With HSE06, we obtain for a Si dangling bond back-bonded to three Si atoms near the Si<sub>2</sub>N<sub>2</sub>O/Si(001) interface (1.0 Å into the Si from interface 2, total charge 0, reaction: Si• + HF → Si-F + H) (remark: one path at one site in one model; the released atom ends up bonded, not free; an end point may not be fully relaxed; not checked against measurements) an energy of the initial state relative to the neutral dangling bond alone and HF in the gas of 0.49 eV, an energy of the final state relative to the neutral dangling bond alone and HF in the gas of 0.04 eV and a reaction energy from separated reactants to separated products of 0.61 eV.

Calculations on the reaction Cu(hfac)2* → Cu(CF3C(O)CC(CF3)O)(hfac)* + H* on Al-terminated θ-CuAl2(001) precovered with 2.7 CH3 per nm² (1.83 nm² cell, hfac: hexafluoroacetylacetonate) with rev-vdW-DF2 (remark: the barrier may be too high, as the path starts above the reactants' lowest state; the surface itself rearranges) yield a C-H distance in the transition state (breaking bond) of 1.83 Å, a magnitude of the transition state's imaginary frequency (rigid slab) of 1308 cm-1, a net Bader charge on the adsorbate in the transition state of -6.08 e and a zero-point correction to the forward barrier of -0.23 eV.

Calculations on the etch step (*Si)2(*SiCl)Si• + Br2(g) → (*Si)2(*SiCl)SiBr + Br(g) (the dangling bond taking Br from Br2) on mono-Cl-terminated Si(100)-(2×1) (one Cl bonded to each dimer atom) (lateral cell area of 1.18 nm²) with HSE06-D3(BJ)//r2SCAN+rVV10 (remark: not checked against measurements) yield a desorption energy of the gaseous product of 0.32 eV.

Calculations on an O atom (bonded to 2 O, and to Ti of the surface) of intact adsorbed O3 on O/TiN(111) (1 ML in bulk-continuation N sites, 1/3 of the O present as OH) (adsorbed at an areal density of 1.08/nm²) with RPBE ΔSCF on r2SCAN+rVV10 geometries (remark: its lab check passed, but had no case like this; an idealized termination; at best metastable, as a reacted form is lower; a bond of the surface opens) yield a core-level O 1s binding energy (from the Fermi level, calibrated to one measured line) of 533.95 eV.

Calculations on the initially clean (10-10) facet of wurtzite-phase ZnO with HBr adsorbed to an areal density of 0.7 × 10¹⁴ cm⁻² (lateral cell area of 1.34 nm²) with r2SCAN+rVV10 (remark: from a provisional projection) yield a mean H-O ICOHP (added H bonded to 1 O) of -9.30 eV and a mean H-O bond order ICOBI (added H bonded to 1 O) of 0.79.

Calculations on gaseous HfCpF2 (name: (cyclopentadienyl)difluorohafnium) with CCSD(T)//ωB97X-D3(BJ) (remark: not checked against measurements) yield a vertical ionization energy of 6.85 eV, an adiabatic ionization energy of 6.76 eV, a vertical electron affinity of 0.53 eV, an adiabatic electron affinity of 0.62 eV and an anion vertical detachment energy of 0.65 eV.

Calculations on an O atom (bonded to 1 In, 1 Ga and 2 Zn; 3.67 Å from the defect) at an O vacancy holding two H (charge 0; as two H on metals; the missing O was bonded to 1 In and 3 Zn; nearest metals Zn at 1.8 Å, In at 2.1 Å, Zn at 2.1 Å, Zn at 2.6 Å and Zn at 3.5 Å) in a-In–Ga–Zn–O with cation ratio In:Ga:Zn = 1:1:2 with LAK on r2SCAN geometries (remark: such values missed their lab check; a learned potential made the glass; the sign means little, as η is near 1) yield a quadrupole coupling C_Q of ¹⁷O of -1.83 MHz.

Calculations on the reaction Si-N + H2 → Si-H + H-N of one molecule with one Si-N bond in non-crystalline Si<sub>3</sub>N<sub>4</sub> (reactant state with the molecule at one representative scissile bond (1.74 Å), target Si centre bound to 4 N, leaving-group N bound to 3 Si at 109° and 130° to the scissile bond) with r2SCAN+rVV10 (remark: a learned potential made the glass) yield a distance from the attacked Si to the leaving N of 1.75 Å, a distance from the attacked Si to the molecule's attacking H of 2.60 Å, a distance from the molecule's attacking H to the transferred H of 0.74 Å and a distance from the leaving N to the transferred H of 2.12 Å.

Calculations on migration of the N interstitial in cubic Pd (palladium) (space group Fm-3m, #225) with RPBE on rescaled r2SCAN geometries (remark: the same calculation in r2SCAN missed its lab check on diffusivities; run without spin, though r2SCAN would give the crystal moments) yield a migration barrier for diffusion in three dimensions (without zero-point energy) of 0.89 eV and a migration barrier for diffusion in three dimensions (with zero-point energy from r2SCAN) of 0.86 eV.

Calculations on an O atom (of a hydroxyl; neighbours In at 2.14 Å (which has 5 O), In at 2.20 Å (6 O), In at 2.60 Å (5 O); H at 1.000 Å; 1.0 Å from the defect) at an O vacancy holding two H (charge +2; as one H on metal and a hydroxyl; the missing O was bonded to 3 In and 1 Zn; nearest metals In at 2.1 Å, In at 2.1 Å, In at 2.6 Å, Zn at 2.7 Å and In at 3.6 Å) in a-In–Ga–Zn–O with cation ratio In:Ga:Zn = 5:1:3 with r2SCAN (remark: such values missed their lab check; a learned potential made the glass; includes a lasting rearrangement of the glass) yield a quadrupole coupling C_Q of ¹⁷O of -4.60 MHz and a field-gradient asymmetry η of 0.53.

With optB88-vdW//rev-vdW-DF2, we obtain for the reaction MoCl5* → MoCl4* + Cl* on Mo(110) precovered with 10.7 Si per nm² (1.12 nm² cell) (remark: the same calculation in rev-vdW-DF2 missed its lab check on clean surfaces' barriers; an adsorbed state may be short-lived; it may split as it lands; no saddle, as the path falls straight to the products) an energy of the proposed path's top above the adsorbed reactant of 0.04 eV.

Calculations on removal of a neutral CO fragment from FeH(CO)<sub>4</sub>⁺ in vacuum to leave FeH(CO)<sub>3</sub>⁺ with ωB97M-V//ωB97X-D3(BJ) (remark: not checked against measurements; far from the other functionals) yield a dissociation energy at 0 K of 0.95 eV.